DFT results

Q: What does SevenNet-l3i5+D3(BJ) (machine-learned potential) give for Sc4GaN5 in R-3m?
A: The lowest zone-center optical phonon frequency (negative if imaginary) is 81.28 1/cm.

Task: estimate the SevenNet-l3i5 (machine-learned potential) result for Ba₄SbNbS₈ in No. 12.
Answer: lowest zone-center optical phonon frequency (negative if imaginary) -84.10 1/cm

Task: estimate the MACE-MPA-0 (machine-learned potential) result for Ti₄IrAu₃ in No. 123.
Answer: lowest zone-center optical phonon frequency (negative if imaginary) -77.18 1/cm

Task: estimate the MACE-MPA-0 (machine-learned potential) result for GeSi₆C₆Sn in No. 160.
Answer: lowest zone-center optical phonon frequency (negative if imaginary) 60.84 1/cm

Task: estimate the PET-OMAD-S (machine-learned potential) result for tetragonal WO₃ in No. 129.
Answer: lowest zone-center optical phonon frequency (negative if imaginary) -97.80 1/cm

Q: What does PET-OMAD-S (machine-learned potential) give for wurtzite InSb in No. 186?
A: The lowest zone-center optical phonon frequency (negative if imaginary) is 32.89 1/cm.

Q: What does MACE-MPA-0+D3(BJ) (machine-learned potential) give for BaSc₂TiO₆ in No. 44?
A: The lowest zone-center optical phonon frequency (negative if imaginary) is 112.6 1/cm.

Task: estimate the PET-OMAD-S+D3(BJ) (machine-learned potential) result for trigonal Te in No. 154 ([112̄0] axis strained uniaxially by +0.8%) (remark: doubtful).
Answer: lowest zone-center optical phonon frequency (negative if imaginary) 48.04 1/cm

Task: estimate the MACE-MPA-0 (machine-learned potential) result for CuAl5 in P-3m1 (-4.5% uniaxial strain along [0001]).
Answer: lowest zone-center optical phonon frequency (negative if imaginary) 19.38 1/cm

Q: What does DFT-PBEsol give for AgMoO₃ in No. 221?
A: The lowest zone-center optical phonon frequency (negative if imaginary) is 91.13 1/cm.

Experimentally, unstrained ZnS (phase not stated) has an electronic permittivity of 5.1 and a refractive index of 2.37 (mean index).
Q: What does DFT-PBE give for 8H-ZnS (ε = +4.5% along [0001], all other strain components zero)?
A: The lowest zone-center optical phonon frequency (negative if imaginary) is 33.06 1/cm, the one-third of the trace of the high-frequency dielectric tensor is 6.007 and the long-wavelength index of refraction (isotropic average) is 2.451.

Q: What does DFT-PBE give for MgCdZn₂O₄ in No. 38?
A: The lowest zone-center optical phonon frequency (negative if imaginary) is 54.57 1/cm.

Task: estimate the r²SCAN+D3(BJ) result for zinc-blende GaAs in F-43m (+1.5% biaxial strain in the (110) plane).
Answer: lowest zone-center optical phonon frequency (negative if imaginary) 263.6 1/cm

Task: estimate the DFT-PBEsol result for dolomite-type BaB2TiO6 in R-3 (+3% uniaxial strain along [0001], other dimensions held).
Answer: lowest zone-center optical phonon frequency (negative if imaginary) 85.86 1/cm, one-third of the trace of the high-frequency dielectric tensor 4.124, long-wavelength index of refraction (isotropic average) 2.031 and extraordinary minus ordinary refractive index -0.256

Q: What does DFT-r2SCAN give for ZrRuN₂ in No. 166 ([0001], [11̄00] shear strain component = +2.4%)?
A: The lowest zone-center optical phonon frequency (negative if imaginary) is 86.19 1/cm.

Task: estimate the MACE-MPA-0 (machine-learned potential) result for MoSiAs in No. 129.
Answer: lowest zone-center optical phonon frequency (negative if imaginary) 118.7 1/cm

Task: estimate the PET-OMat-S (machine-learned potential) result for W₂MoSi₆ in No. 21 (ε_biax = -2.4% in the (100) plane).
Answer: lowest zone-center optical phonon frequency (negative if imaginary) 144.7 1/cm

Q: What does GFN1-xTB (tight binding) give for GaAl5P3As3 in P3m1?
A: The lowest zone-center optical phonon frequency (negative if imaginary) is 38.33 1/cm.

Q: What does rVV10 give for GeSc2Sb2Te7 in P3m1?
A: The lowest zone-center optical phonon frequency (negative if imaginary) is 18.44 1/cm.

Task: estimate the PET-OMat-S (machine-learned potential) result for NaLaSn2S6 in P4/mmm.
Answer: lowest zone-center optical phonon frequency (negative if imaginary) -117.1 1/cm

Task: estimate the DFT (LDA) result for delta-WN in No. 187 (ε = +3.6% along [11̄00], all other strain components zero).
Answer: lowest zone-center optical phonon frequency (negative if imaginary) 432.3 1/cm

Task: estimate the DFT-PBEsol result for L12 YPt3 in Pm-3m.
Answer: lowest zone-center optical phonon frequency (negative if imaginary) 122.9 1/cm

Task: estimate the rev-vdW-DF2 result for Janus MoSSe in No. 156 (constrained to the GeSSe lattice).
Answer: lowest zone-center optical phonon frequency (negative if imaginary) 97.96 1/cm

Task: estimate the PET-OMAD-S (machine-learned potential) result for In₄Te₂SeS in No. 8.
Answer: lowest zone-center optical phonon frequency (negative if imaginary) -34.86 1/cm